DFT results

DFT-r2SCAN gives AgCuIn2S4 (space group I-4) (remark: without LO-TO splitting) a top zone-centre optical mode of 319 cm^-1.